First-principles data

At the r²SCAN+rVV10 level, the band of the O-C stretch of CH3 bonded to O (the lower in wavenumber of 2 such; one mode per cell) at the reacting site after the step O-Hf(OMe)3* → O-HfH(OMe)2* + H2C=O (earlier: Hf(OMe)4 monomer binds at O-H and loses OMe as MeOH) on α-cristobalite SiO2(101) with 4.9 single silanols per nm² (1.6 nm² cell) (remark: the product may have lower forms) shows a mean length of the stretching bonds of 1.429 Å, a Cartesian force constant between the bond's two atoms (along the bond) of 19.6 eV/Å² and a share of the named motion in the band of 80 %.
At the r2SCAN meta-GGA level, diamond (Fd-3m) with 3.12% of the C atoms replaced by Sn (5.5×10²¹ cm⁻³) (neutral dopants in a periodic supercell, undoped r2SCAN lattice parameters, without SOC) (remark: the same calculation in HSE06 missed its lab check; other states lie between the host-like edges) shows a calculated change in the band gap on doping (between the host-like band edges) of -0.771 eV.
According to r²SCAN+rVV10 on rev-vdW-DF2 geometries, an ordered monolayer of the amine C4H11N (R-NH2 → RNH2*, R = butyl) on clean hexagonal La$_{2}$O$_{3}$(0001) (4.99 molecules/nm², 2 per cell) (remark: this kind of calculation missed its lab check; such changes were mostly too negative) has a change in work function on coating (the step in the vacuum level, with no band bending) of -1.44 eV.
According to r2SCAN meta-GGA, Au diffusing interstitially in ZrSi$_{2}$ [Cmcm] (lattice parameters ordered b > a > c) (remark: not checked against measurements) has a migration barrier (along [100]) of 1.67 eV, a migration barrier (within the (010) plane) of 1.77 eV, a upper bound on the migration barrier (in all three dimensions) of 3.86 eV and a solution energy at the highest saddle (against bulk Au) of 3.58 eV.
At the HSE06 on r²SCAN geometries level, a Ga atom (bonded to 4 O at 1.82 to 1.86 Å) in non-crystalline In-Ga oxide of metal composition In:Ga = 1:5 (undefected host, quenched structure no. 3) (remark: such values missed their lab check; a learned potential made the glass) shows a quadrupole coupling C_Q of ⁷¹Ga of -15.4 MHz.
At the r2SCAN meta-GGA level, ZnO:Mn (P63mc, [Mn] = 1.2×10²¹ cm⁻³, 2.78% of Zn sites) (neutral dopants in a periodic supercell, undoped r2SCAN lattice parameters, without SOC) (remark: not checked against measurements) shows a calculated mean energy of the second-lowest majority-spin Mn d level in the gap (above the valence band edge) of 0.87 eV, a calculated bottom of the second-lowest majority-spin Mn d level in the gap (above the valence band edge) of 0.78 eV, a calculated top of the second-lowest majority-spin Mn d level in the gap (above the valence band edge) of 0.96 eV, a filling of the second-lowest majority-spin Mn d level in the gap of 100 % and a share on Mn of the second-lowest majority-spin Mn d level in the gap of 67 %.
At the r2SCAN meta-GGA level, the 13 O atoms (those within 4 Å of the defect) at interstitial H (charge -1; as H on metal; nearest metals Zn at 1.6 Å, Zn at 1.8 Å, Zn at 3.0 Å, Zn at 3.6 Å and Ga at 3.7 Å) in In-Ga-Zn oxide (amorphous, 3:1:2 metal atomic ratio) (remark: not checked against measurements; a learned potential made the glass; usually not the lowest form at this charge; includes a lasting rearrangement of the glass; without the cell's charged background, about 0.2 eV higher per unit of positive charge) shows a mean initial-state O 1s binding-energy shift (relative to the same atoms without the defect) of -0.11 eV.
According to TASK, H interstitial near SiO$_{2}$ on both polar faces of Al$_{0.25}$Ga$_{0.75}$N (2.4 Å into the amorphous SiO2 from interface 1, the metal face, (0001), of Al0.25Ga0.75N against SiO2, bonded to 1 O at charge +1, bonded to 1 Al + 1 Si at charge -1) (remark: one site in one model; the H stays a proton, with its electrons on the stack's own atoms; its depth differs with its charge; the same calculation in HSE06 missed its lab check) has an effective correlation energy U (charge 0) of -2.81 eV.
At the LDA on rescaled PBEsol geometries level, a large two-dimensional adatom island on the (100) face of Pt [Fm$\bar{3}$m] (no reconstruction, equilibrium shape at 0 K from the energies of steps running along [010] and [011]) (remark: the same calculation in r2SCAN+rVV10 missed its lab check; not converged with the slab's thickness or the k-mesh; sensitive to numerical error, as the lowest step costs so little) shows a ratio of the island's greatest width to its least of 1.41, a share of the island's perimeter (taken by the step along [010]) of 0.0 % and a share of the island's perimeter (taken by the step along [011]) of 100 %.
According to ωB97X-D3(BJ), gaseous La(OH)(OiPr)2⁻ (doublet, anion of: hydroxodiisopropoxolanthanum) has a Hirshfeld charge on the La atom of 0.25 e, a Hirshfeld charge on the hydroxo ligand of -0.39 e, a Hirshfeld charge on each isopropoxo ligand of -0.43 e, a Hirshfeld spin population on the La atom of 0.95, a Hirshfeld spin population on the hydroxo ligand of 0.01 and a Hirshfeld spin population on each isopropoxo ligand of 0.02.
According to HSE06 hybrid DFT, a Tc-on-Ti substitution ($\mathrm{Tc_{Ti}}$) in rutile (TiO$_{2}$) (N↑ − N↓ equivalent to 2 μB at q = +1 and 3 μB at q = 0) (remark: depends on the cell's size; the host also self-traps holes; such values missed their lab check) has an emission width at 0 K (hole capture at charge 0) of 0.43 eV.
According to binary-encounter-Bethe (BEB) theory on G0W0 levels//ωB97X-D3(BJ), gaseous TaF5(C2H4) (name: (ethylene)pentafluorotantalum) (remark: not checked against measurements) has an electron-impact ionization rate coefficient (Maxwellian electrons, kT = 2 eV) of 6.3e-17 m³/s, an electron-impact ionization rate coefficient (Maxwellian electrons, kT = 3 eV) of 9.1e-16 m³/s, an electron-impact ionization rate coefficient (Maxwellian electrons, kT = 5 eV) of 9.3e-15 m³/s and an electron-impact ionization rate coefficient (Maxwellian electrons, kT = 10 eV) of 6.8e-14 m³/s.